Simulation summary

rhombohedral ZnPtSrBa in R3m, no. 160; DFT-LDA; density of states within about 0.2 eV of the Fermi level: 0.562 states/eV per atom
monoclinic ordered Ge₀.₅Si₀.₅O₂ in Cc, no. 9; SevenNet-l3i5 (machine-learned potential); energy of formation: -2.19 eV/atom
hexagonal TaLiTe₂ in P6₃/mmc, no. 194; r2SCAN meta-GGA; lowest optical phonon at the zone centre (negative if imaginary): 30.65 cm⁻¹
monoclinic InGa₂Al₃As₄BiSb in Cm, no. 8; MACE-MPA-0 (machine-learned potential); shear modulus (Hill average): 24.17 GPa; Young's modulus (Hill average): 62.82 GPa; highest zone-centre vibration of the computed cell: 320.2 cm⁻¹; energy of mixing from InGa2Al3As4Sb2 and InGa2Al3As4Bi2 in the Cm structure: 3.255 meV/atom; Poisson's ratio (Hill average): 0.299; longitudinal speed of sound in a polycrystal: 4.137 km/s
WNi4 in I4/m; DFT-LDA; energy of formation: -0.15 eV/atom
trigonal In₃AuCo in P3m1, no. 156; optB86b-vdW; volume: 19.7 Å³/atom
HgZn3S2Se2 in Pm, +1% uniaxial strain along [100]; HSE06 hybrid DFT; longest distance from Zn to its first shell of neighbours: 2.511 Å; mean transverse strain: -0.254 %
monoclinic ScSbSe₃ in P2₁/m, no. 11; HSE06 hybrid DFT; calculated band gap: 1.05 eV
CuAl6Ge2 in P-62m; OFR2; energy of formation: 0.03 eV/atom
CsBe4P3 in P4/mmm; PET-OMat-S (machine-learned potential); elastic constant C44: 29.55 GPa; Poisson's ratio (Hill average): 0.203; longitudinal speed of sound in a polycrystal: 5.691 km/s; transverse speed of sound in a polycrystal: 3.475 km/s; elastic Debye temperature: 442.7 K
monoclinic ZnSnSeTe in Pm, no. 6; HISS; volume: 31.0 Å³/atom
Cu2Sb-type MnAlGe in P4/nmm, +2% biaxial strain in the (110) plane; r2SCAN meta-GGA; net moment: 0.83 μB/atom; vs experiment: unstrained MnAlGe (Cu2Sb type, P4/nmm): saturation moment per atom = 0.567 μB